Within SevenNet-l3i5 (machine-learned potential), BaSrCa2O8 (C2/m) (remark: doubtful: it relaxed to a cell whose proportions differ from the given one's by over 8%) is found to have a Debye temperature from elastic constants of 344.6 K. trigonal PSeCl (P3m1) was studied in MS0, where its harmonic mean of the directional hole effective masses equals 0.882 m_e. tetragonal NiAgBi₄ (P4/mmm) was studied in HSE06, where its lowest zone-centre optic mode frequency (negative when imaginary) equals 37.67 cm⁻¹. Within PBEsol, CsKZnO2 (I4mm) is found to have a mean clamped-ion dielectric constant of 3.094, a direction-averaged n(0) of 1.759 and a birefringence n∥ − n⊥ relative to the optic axis of 0.130. tetragonal niobium nitride (NbN) (I4₁md) was studied in r²SCAN, where its lattice parameter along the a axis equals 2.905 Å, its unit-cell parameter c equals 10.31 Å, its ρ_calc equals 8.168 g/cm³, its avg. NN distance rNN equals 2.219 Å, its min. Nb–1NN distance equals 2.219 Å and its maximum first-shell Nb–neighbour separation r_max equals 2.263 Å. Experimentally, NbN (rock salt (B1), Fm-3m) has a density of 8.48 g/cm³ (X-ray density). Within PBEsol, Pb3CaTe4 (Cmmm) is found to have a Debye temperature from elastic constants of 188.3 K. rhombohedral La₂Ge₂Se (R3̄m) (at 6 GPa) was studied in LDA, where its atomic volume equals 23 Å3/atom. Within HSE06, TiVPd8 (P4/m) is found to have a magnetic moment per atom of 0.3 μ_B/atom. Within r²SCAN, tetragonal GaAl₄Sb₅ (I4̄) (remark: doubtful) is found to have an electron band mass of 0.29 m_e. orthorhombic Ga₃AlSbAs₃ (Pmm2) was studied in HSE06 (remark: doubtful), where its electron band mass equals 0.08 m_e. Within LDA, Sc3Au2Cu (P4/mmm) is found to have a formation energy of -0.7 eV/atom. orthorhombic MnIr₂ (Cmmm) (+1.2% uniaxial strain along [010]) was studied in r²SCAN, where its magnetic moment per atom equals 0.9 μ_B/atom. YMoN3 (Ama2) was studied in r2SCAN+rVV10, where its atomic volume equals 14 Å3/atom. Within BEEF-vdW, trigonal GaAl₃N₃Sb (P3m1) is found to have a density of states within about 0.2 eV of the Fermi energy of 0.144 states/eV per atom. Within PBEsol+U+SOC, tetragonal Cu₂MnSiSe₄ (I4̄2m) is found to have an electron band mass of 0.12 m_e. Within r²SCAN, trigonal VTi₂SiC₄ (P3m1) (-0.5% uniaxial strain along [11-20]) is found to have a mean lateral strain ε_lat of 0.145 %. hexagonal Mg₃Zn₂Ag₃ (P6̄2m) was studied in AM05, where its atomic volume equals 17 Å3/atom. tetragonal Ti₂MoAu (P4/mmm) was studied in HSE06 (remark: without LO-TO splitting), where its maximum zone-center phonon frequency (no LO-TO splitting) equals 321 cm⁻¹. orthorhombic RuTi₃CN (Amm2) was studied in r²SCAN, where its ρ_calc equals 6.117 g/cm³, its avg. NN distance rNN equals 2.021 Å, its lattice parameter along the a axis equals 3.056 Å, its cell parameter along the b axis equals 6.996 Å, its unit-cell parameter c equals 6.875 Å and its mean Ru-site bond distance (CN = 3) equals 2.101 Å. orthorhombic ZrHf₃C₄ (Cmmm) (on the lattice of ZrTa3C4) was studied in r²SCAN, where its avg. NN distance rNN equals 2.253 Å and its mean Hf-site bond distance (CN = 6) equals 2.255 Å. Within LDA, trigonal rubidium indium molybdate (RbInMo₂O₈) (P3̄m1) is found to have a lowest zone-centre optic mode frequency (negative when imaginary) of -59.90 cm⁻¹. Within r²SCAN, rhombohedral Y₂SH₄ (R3̄m) is found to have a formation energy of -1.2 eV/atom. Within PBEsol, TiCrN (P4/nmm) is found to have a lowest zone-centre optic mode frequency (negative when imaginary) of 192.3 cm⁻¹. tetragonal SrCuAsF (P4/nmm) was studied in SevenNet-0 (machine-learned potential), where its atomic volume equals 19 Å3/atom.